Computed values

Formula & Space group & System & Theory & Remark & Formation energy per atom [eV/atom] \\
\hline
Ga2Al2NP3 & P3m1 & - & r2SCAN+rVV10 & doubtful: it includes the strain energy of another functional's geometry & -0.56 \\
ordered MoS1.5Te0.25Se0.25 & P1 & - & TM & doubtful: it includes the strain energy of another functional's geometry & -0.87 \\
ordered TaSe0.75S1.25 & Cm & Cm chemical order, 58% hetero-pairs & rSCAN & doubtful: it includes the strain energy of another functional's geometry & -1.10 \\
Ag5Ni3 & P2/m & - & DFT-PBEsol & - & 0.17 \\
Fe2CuAlC & P4/mmm & - & DFT-r2SCAN & doubtful & 0.09 \\
Ag2CdSnSTe3 & Cm & Cm chemical order, 50% hetero-pairs & DFT (LDA) & doubtful: it includes the strain energy of another functional's geometry & -0.15 \\
Co2AgNi2Al5 & Amm2 & - & MS1 & doubtful: it includes the strain energy of another functional's geometry & -0.54 \\
Ag12Sn2BiPb & I4/mmm & - & DFT-PBEsol & - & 0.02 \\